{"compound": "HfCuGa", "space_group": "Immm", "method": "HSE06", "remark": "doubtful: it includes the strain energy of another functional's geometry", "ΔHf [eV per atom]": -0.37}